{"formula": "amorphous In-Ga-Zn-O (In:Ga:Zn = 3:1:1)", "case": "In atom (bonded to 6 O; 2.81 Å from the defect) at interstitial H (charge -1; as a hydroxyl; nearest metals Ga at 2.4 Å, Zn at 2.5 Å, In at 2.6 Å, In at 2.8 Å and In at 2.9 Å)", "xc": "r²SCAN", "remark": "not checked against measurements; a learned potential made the glass; it may ionize in a larger cell; metals trap two of the electrons, and in HSE06 such forms are almost never as stable as charge +1; includes a lasting rearrangement of the glass; without the cell's charged background, about 0.2 eV higher per unit of positive charge; with the core hole its sign may differ", "initial-state In 1s binding-energy shift (relative to its element's mean in the defect-free film) [eV]": 0.04, "initial-state In 1s binding-energy shift (relative to the same atom without the defect) [eV]": 0.14}
{"formula": "In-Zn-O in the amorphous phase (In:Zn at. ratio 2:1)", "case": "In atom (bonded to 6 O; 3.86 Å from the defect) at interstitial H (charge -1; as a hydroxyl; nearest metals In at 2.4 Å, In at 2.5 Å, In at 2.6 Å, Zn at 2.6 Å and In at 2.9 Å)", "xc": "r²SCAN", "remark": "not checked against measurements; a learned potential made the glass; the structure isn't a minimum in HSE06; it may ionize in a larger cell; metals trap two of the electrons, and in HSE06 such forms are almost never as stable as charge +1; includes a lasting rearrangement of the glass; without the cell's charged background, about 0.2 eV higher per unit of positive charge; with the core hole its sign may differ", "initial-state In 1s binding-energy shift (relative to its element's mean in the defect-free film) [eV]": 0.24, "initial-state In 1s binding-energy shift (relative to the same atom without the defect) [eV]": -0.12}
{"formula": "In-Zn-O in the amorphous phase (In:Zn at. ratio 5:1)", "case": "In atom (bonded to 5 O; 3.76 Å from the defect) at an O vacancy (charge 0; the missing O was bonded to 4 In; nearest metals In at 1.9 Å, In at 2.3 Å, In at 2.5 Å, In at 2.7 Å and Zn at 3.1 Å)", "xc": "r²SCAN", "remark": "not checked against measurements; a learned potential made the glass; it may ionize in a larger cell; with the core hole its sign may differ", "initial-state In 1s binding-energy shift (relative to its element's mean in the defect-free film) [eV]": -0.06, "initial-state In 1s binding-energy shift (relative to the same atom without the defect) [eV]": 0.09}
{"formula": "amorphous In-Ga-Zn-O (In:Ga:Zn = 3:2:1)", "case": "In atom (bonded to 5 O and 1 H; to 6 O without the defect; 2.15 Å from the defect) at an O vacancy holding one H (charge +1; as H on metal; the missing O was bonded to 4 In; nearest metals In at 2.0 Å, In at 2.2 Å, In at 2.2 Å, In at 2.3 Å and Ga at 3.3 Å)", "xc": "r²SCAN", "remark": "not checked against measurements; a learned potential made the glass; without the cell's charged background, about 0.2 eV higher per unit of positive charge; with the core hole its sign may differ", "initial-state In 1s binding-energy shift (relative to its element's mean in the defect-free film) [eV]": 0.42, "initial-state In 1s binding-energy shift (relative to the same atom without the defect) [eV]": 0.41}